First-principles data

formula & theory & remark & result \\
\hline
Fm-3m Al(110) on Fddd Sc2Te3(001) & r²SCAN+rVV10 & this method failed a lab check: work of separation & work of separation 0.65 J/m² \\
NbH2 on AlN(10-10) & r²SCAN with HSE06 band edges & this method failed its lab check & electron barrier 2.45 eV; hole barrier 3.15 eV \\
diamond (110) with a ZrSi overlayer & r²SCAN with HSE06 band edges & this method failed its lab check & electron barrier 4.26 eV; hole barrier 1.03 eV \\
diamond (110) with a V3Sb overlayer & r²SCAN with HSE06 band edges & this method failed its lab check & electron barrier 4.40 eV; hole barrier 0.89 eV \\
R-3m KNdS2 (0001) covered by P6222 NbSi2 (0001) & r²SCAN+rVV10 & - & shortest distance across 3.29 Å; interface dipole 1.66 eV \\
P-3m1 HfSe2 (0001) covered by Im-3m Ta (110) & r²SCAN+rVV10 & - & shortest distance across 2.62 Å; interface dipole -0.03 eV \\
GaAs/In0.25Ga0.75As0.4375P0.5625 heterojunction, (001) orientation, at the in-plane lattice constant of GaAs & HSE06 with spin–orbit coupling & - & electron barrier from the first layer into the second 0.077 eV; hole barrier from the first layer into the second 0.217 eV; calculated first layer's gap 1.304 eV; calculated second layer's gap 1.598 eV \\
amorphous Hf0.7Ta0.3O2.15 on 4H-SiC & dielectric-dependent PBE0 & a learned potential made the glass & calculated insulator gap 5.758 eV \\